DFT results

CdHgSTe [P3m1], neutral V_Hg center (site 1 of 3), 36-atom cell | DFT (r2SCAN) | mean outward shift of the defect site's first shell of neighbours: -0.299 Å | largest shift of a host atom: 0.378 Å